Simulation summary

wurtzite SiGe (space group P63mc), (11-20) surface, 11.9 Å film, hydrogen-capped by PBE -> E$_{vac}$ − E$_{CBM}$ 3.34 eV
rhombohedral lanthanum cobaltate (space group R$\bar{3}$c) by PBEsol -> density of states within about 0.4 eV of the Fermi energy 0.663 states/eV per atom